Computed values

## MoN (Pnma), Ag-on-Mo substitution, rich limits set by the pure elements or spontaneous vacancies, ignoring other compounds
RPBE on r2SCAN geometries results
remark: not checked against measurements; the perfect host can distort, which makes this less sure
solution energy of Ag under Mo-rich conditions, relative to bulk Ag: 3.54 eV
solution energy of Ag under N-rich conditions, relative to bulk Ag: 3.10 eV

## NiAl (Pm-3m), Ti-on-Ni substitution
RPBE on r2SCAN geometries results
remark: not checked against measurements
heat of solution of titanium (references: bulk Ti and bulk Ni): 1.76 eV

## added Mo atom in a-Zr2Al2O7, charge +4, Fermi level at mid-gap, mean over cells' lowest sites
r2SCAN+rVV10 on r2SCAN geometries results
remark: not checked against measurements; a learned potential made the glass
solution energy referenced to bulk Mo: 0.98 eV
dissolution energy with respect to a free Mo atom: -5.01 eV

## organosilicate glass (SiCOH) with one methyl group to three Si (modelled as Si30C10O55H30), one Kr atom, at one cell's lowest site, centred 2.74 Å from the nearest atom of the undisturbed glass, closest contact Kr to H 3.02 Å
PBE0-D3(BJ) on r2SCAN+rVV10 geometries results
remark: not checked against measurements; the glass is a bond-switching model
energy of solution from the gas phase (negative if energetically favourable): -0.25 eV

## Mo (Im-3m), substitutional Ni impurity
PBEsol on r2SCAN geometries results
remark: not checked against measurements
solution energy of Ni relative to bulk Ni: 0.82 eV

## a-SiO2, one Kr atom, at one cell's lowest site, centred 3.26 Å from the nearest atom of the undisturbed glass, closest contact Kr to O 3.30 Å
rev-vdW-DF2 on r2SCAN+rVV10 geometries results
remark: not checked against measurements; a learned potential made the glass
energy of solution from the gas phase (negative if energetically favourable): -0.27 eV

## an extra Ru atom in amorphous Ta3N5, charge +2, Fermi level at mid-gap, mean over cells' lowest sites
r2SCAN+rVV10 on r2SCAN geometries results
remark: not checked against measurements; a learned potential made the glass; the glass settled further in some cells
solution energy referenced to bulk Ru: -0.61 eV
dissolution energy with respect to a free Ru atom: -7.28 eV

## TiTaN2 (I4_1/amd), Li-on-Ti substitution, an ordered alloy
DFT (r2SCAN) results
remark: not checked against measurements
heat of solution of lithium (references: bulk Li and bulk Ti): -0.04 eV

## added Mo atom in a-Ti47N33O20, relaxed from the largest voids, mean over sites
PBEsol on r2SCAN geometries results
remark: not checked against measurements; a learned potential made the glass; the glass settled further at some sites
solution energy referenced to bulk Mo: 0.97 eV

## amorphous sp²-BN, one HF molecule, at one cell's lowest site, centred 2.72 Å from the nearest atom of the undisturbed glass, closest contact H to N 1.74 Å
r2SCAN+rVV10 results
remark: not checked against measurements; the glass is a bond-switching model; for the intact gas, which may also react with the glass
energy of solution from the gas phase (negative if energetically favourable): -0.78 eV
ZPE correction to E_sol: 0.07 eV

## TiAl3 (I4/mmm), Ga on Al's site, the lowest of the inequivalent sites, rich limits set by the pure elements or spontaneous vacancies, ignoring other compounds
DFT (r2SCAN) results
remark: not checked against measurements
solution energy of Ga under Ti-rich conditions, relative to bulk Ga: -0.61 eV
solution energy of Ga under Al-rich conditions, relative to bulk Ga: -0.03 eV

## HfN (Fm-3m), H interstitial, most stable site, H next to 4 Hf and 4 N, H taken from H2 gas
RPBE on rescaled r2SCAN geometries results
remark: not checked against measurements
solution energy without ZPE correction: 1.54 eV
dissolution energy with r2SCAN zero-point correction: 1.68 eV